DFT results

LiBeP [P6_3mc, hexagonal] | r2SCAN | theoretical Eg (direct) 2.22 eV
V2MoO7 [P4mm] | r²SCAN+U+rVV10 | theoretical Eg (direct) 1.50 eV